Compound, Space group, Case, Functional, Result
LiZnO, "R-3m, #166", -, DFT (r2SCAN), calculated Kane energy parameter of the lowest vertical band-to-band transition 1.87 eV
BaMgBiH, "P3m1, #156", -, DFT (r2SCAN), calculated Kane energy parameter of the lowest vertical band-to-band transition 8.01 eV; calculated energy of the absorption threshold above the fundamental gap 0.25 eV
K3SBr, "Pm-3m, #221", -, r2SCAN+rVV10, calculated Kane energy parameter of the lowest vertical band-to-band transition 1.48 eV
LiCu2VS4, P-42m, -, r2SCAN+rVV10, calculated Kane energy parameter of the lowest vertical band-to-band transition 0.00 eV
NbOBr2, "P-1, #2", "gap: HSE06, wavelength: 589, thickness: 500", DFT (r2SCAN), calculated Kane energy parameter of the lowest vertical band-to-band transition 0.07 eV
Li2B2S5, "Cmcm, #63", -, DFT (r2SCAN), calculated Kane energy parameter of the lowest vertical band-to-band transition 0.00 eV
Na2ZnTe2, "Ibam, #72", -, r2SCAN+rVV10, calculated Kane energy parameter of the lowest vertical band-to-band transition 0.00 eV
NaCaTaSe2S2, "Pnma, #62", -, r2SCAN+rVV10, calculated Kane energy parameter of the lowest vertical band-to-band transition 0.46 eV
Mg2In2Te5, "P-3m1, #164", -, DFT (r2SCAN), calculated Kane energy parameter of the lowest vertical band-to-band transition 1.09 eV; calculated energy of the absorption threshold above the fundamental gap 0.49 eV
B2CN2, "Cm, #8", -, r2SCAN+rVV10, calculated Kane energy parameter of the lowest vertical band-to-band transition 2.25 eV
Cs3P11, "R32, #155", -, DFT (r2SCAN), calculated Kane energy parameter of the lowest vertical band-to-band transition 0.25 eV
Ra2Ba2P2O, "I4/mmm, #139", -, DFT (r2SCAN), calculated Kane energy parameter of the lowest vertical band-to-band transition 1.84 eV
K2S, "Pnma, #62", -, r2SCAN+rVV10, calculated Kane energy parameter of the lowest vertical band-to-band transition 1.74 eV
thortveitite-type Ca2As2O7, C2/m, -, DFT (r2SCAN), calculated Kane energy parameter of the lowest vertical band-to-band transition 1.17 eV
NaAs, "P21/c, #14", "gap: G0W0, wavelength: 589, thickness: 100", DFT (r2SCAN), calculated Kane energy parameter of the lowest vertical band-to-band transition 0.78 eV
Sr3Ga2Se6, C2/c, -, r2SCAN+rVV10, calculated Kane energy parameter of the lowest vertical band-to-band transition 0.00 eV
rutile TiO2, P42/mnm, -, DFT (r2SCAN), calculated Kane energy parameter of the lowest vertical band-to-band transition 0.00 eV
LiZnN, "P63mc, #186", -, DFT (r2SCAN), calculated Kane energy parameter of the lowest vertical band-to-band transition 4.64 eV; calculated energy of the absorption threshold above the fundamental gap 0.08 eV
Ca2(O2)F2, "P-3m1, #164", "gap: HSE06, wavelength: 589, thickness: 500", DFT (r2SCAN), calculated Kane energy parameter of the lowest vertical band-to-band transition 0.37 eV
Ca4AsCl5, "Cmmm, #65", -, DFT (r2SCAN), calculated Kane energy parameter of the lowest vertical band-to-band transition 0.00 eV
Cs2As3, "Fmmm, #69", -, r2SCAN+rVV10, calculated Kane energy parameter of the lowest vertical band-to-band transition 0.07 eV
Na3VS4, "I-43m, #217", -, r2SCAN+rVV10, calculated Kane energy parameter of the lowest vertical band-to-band transition 0.91 eV
GaO, "Pnnm, #58", -, r2SCAN+rVV10, calculated Kane energy parameter of the lowest vertical band-to-band transition 3.72 eV
Ga2Se2S, Cc, -, r2SCAN+rVV10, calculated Kane energy parameter of the lowest vertical band-to-band transition 2.99 eV; calculated energy of the absorption threshold above the fundamental gap 0.11 eV